DFT results

Al0.67Sc0.33N:Ca,O (layered hexagonal, planarity enforced, Ca = 8.33% of cations, O = 8.33% of anions), stress-free, one quasi-random Al28Sc16Ca4N44O4 cell; DFT (r2SCAN) (remark: the same calculation in HSE06 missed its lab check); calculated band gap (counting any defect levels) 1.90 eV
α-Al2O3(0001) (hydroxylated, bridging OH: 15.3 nm⁻²), band of the O-H stretch of weakly hydrogen-bonded OH bonded to two Al and Hf (2 modes per cell) at the reacting site after the step O-H* + O-HfCl3* → (O)2HfCl2* + HCl (earlier: HfCl4 binds at O-H and loses Cl as HCl), 1.4 nm² cell; r2SCAN+rVV10 (remark: such values missed their lab check in r2SCAN+rVV10; the product may have lower forms); harmonic wavenumber of the lowest mode in the band 3656 cm^-1; highest harmonic frequency in the band 3677 cm^-1; harmonic IR band position for out-of-plane polarization 3656 cm^-1; infrared absorption wavenumber (harmonic approx., in-plane field) 3677 cm^-1
gas-phase reaction TiCl4(AsH3) → TiCl4 + AsH3; ωB97M(2)//PBE0-D3(BJ) (remark: not checked against measurements); reaction enthalpy for bond cleavage at 298 K 7.1 kJ/mol
unsupported (-111) nanosheet comprising 6 cationic layers of m-ZrO2 (P21/c), bare, doped with 1 Ti for Zr per 44 Å² cell, dopants in the second cation layer; r2SCAN+rVV10 (remark: not checked against measurements); average ECN of Ti 5.4; average bond length d_avg at the Ti site 1.995 Å; average Bader charge on the titanium atoms 2.33 e; change in bond vectors far from the dopant atoms (mean) 0.01 Å
Ge(111), with one Cl on each top Ge atom, etch step (*Ge)2GeCl2 → the surface without it + GeCl2(g) (GeCl2 leaving; once the site has reacted with 1 HCl), 1.25 nm² cell; transition-state theory on HSE06-D3(BJ)//r2SCAN+rVV10 (remark: r2SCAN+rVV10 missed its lab check on barriers; includes the strain of a crowded layer; its electronic state is in doubt; the products lie above the transition state); log10 of the rate constant of the barrier-crossing step at 25 °C, with k in s⁻¹ -5.0; log10 of the rate constant of the barrier-crossing step at 250 °C, with k in s⁻¹ 3.4; log10 of the rate constant of the barrier-crossing step at 600 °C, with k in s⁻¹ 7.9
monoclinic HfO2, complex of a hydrogen interstitial and a nitrogen interstitial, net spin 0 μB at charge +2 and 1 μB at charge +1, in a metastable form at charge +1; HISS (remark: one charge is never the lowest (negative U); the host also self-traps holes; such values missed their lab check); PL band width W(0 K) for hole capture by the +1 state 0.56 eV
amorphous Ta2O5 with 4.7 OH per nm², reaction [C6H6N]* + MoCl5 → Cl* + [C6H6N]MoCl4* at a full inhibitor layer of aniline (bound by aniline + OH* → C6H6N* + H2O; 3.9 per nm²), 1.27 nm² cell, gas at 10 Pa; transition-state theory on HSE06-D3(BJ)//r2SCAN+rVV10 (remark: not checked against measurements; from a constrained structure, not a true saddle; in the adsorbed product the ligand only bridges to the surface; one patch of a glass that a learned potential made; the slab has a lower form; the top may be a constrained point on the way into the layer; with estimated vibrations); log10 of the reverse rate constant in s⁻¹ at 400 °C 9.6
an isolated pair of neutral K and Mn atoms, lowest electronic state found, spin-unrestricted; scalar-relativistic r2SCAN; S² expectation value at an internuclear distance of 1.8 Å 6.14; S² expectation value at an internuclear distance of 2 Å 6.23; S² expectation value at an internuclear distance of 2.2 Å 6.32; S² expectation value at an internuclear distance of 2.4 Å 6.42; S² expectation value at an internuclear distance of 2.6 Å 6.51; S² expectation value at an internuclear distance of 2.8 Å 6.59